First-principles data

Q: What does HSE06 hybrid DFT give for CuBSeS (space group Cc)?
A: The optical dielectric constant is 7.40, the index of refraction is 2.72, the refractive index anisotropy (Δn) is 0.088, the reflectivity below the band gap is 0.214 and the electronic contribution to the polarizability is 10.0 Å³ per formula unit.

Task: estimate the r²SCAN and r²SCAN+rVV10 result for RbAgHfTe$_{3}$ (space group P2$_{1}$/m).
Answer: optical dielectric constant 8.47, lattice contribution to the static dielectric constant 7.91, index of refraction 2.91, refractive index anisotropy (Δn) 0.994, reflectivity below the band gap 0.239 and electronic contribution to the polarizability 32.5 Å³ per formula unit

Task: estimate the r2SCAN meta-GGA result for strontium ye'elimite (Sr$_{4}$Al$_{6}$O$_{12}$(SO$_{4}$)) (space group I-43m) (remark: has imaginary modes).
Answer: optical dielectric constant 2.52, index of refraction 1.59, refractive index anisotropy (Δn) 0.000, reflectivity below the band gap 0.052, electronic contribution to the polarizability 32.7 Å³ per formula unit and max. polar LO freq. 1143 cm^-1

Q: What does r2SCAN meta-GGA give for scheelite-type sodium technetate(VII) (space group I4$_{1}$/a)?
A: The optical dielectric constant is 3.06, the lattice contribution to the static dielectric constant is 4.39, the index of refraction is 1.75, the refractive index anisotropy (Δn) is 0.070, the reflectivity below the band gap is 0.074 and the electronic contribution to the polarizability is 7.96 Å³ per formula unit.

Task: estimate the r2SCAN meta-GGA result for Ag$_{2}$AsOF$_{5}$ (space group Imm2) (remark: has imaginary modes).
Answer: optical dielectric constant 2.37, index of refraction 1.54, refractive index anisotropy (Δn) 0.040, reflectivity below the band gap 0.045, electronic contribution to the polarizability 11.5 Å³ per formula unit and max. polar LO freq. 841 cm^-1

Task: estimate the r2SCAN meta-GGA result for PbAl$_{2}$S$_{4}$ (space group Cccm).
Answer: optical dielectric constant 5.93, lattice contribution to the static dielectric constant 29.6, index of refraction 2.43, refractive index anisotropy (Δn) 0.149, reflectivity below the band gap 0.174 and electronic contribution to the polarizability 24.3 Å³ per formula unit

Q: What does r²SCAN and r²SCAN+rVV10 give for AgBiSeS (space group P63mc) (remark: has imaginary modes)?
A: The optical dielectric constant is 12.7, the lattice contribution to the static dielectric constant is 40.5, the index of refraction is 3.57, the refractive index anisotropy (Δn) is 0.753, the reflectivity below the band gap is 0.316 and the electronic contribution to the polarizability is 19.6 Å³ per formula unit.

Q: What does r2SCAN meta-GGA give for Ca3GeO (space group Pnma)?
A: The optical dielectric constant is 12.9, the lattice contribution to the static dielectric constant is 16.2, the index of refraction is 3.60, the refractive index anisotropy (Δn) is 0.012, the reflectivity below the band gap is 0.319 and the electronic contribution to the polarizability is 19.9 Å³ per formula unit.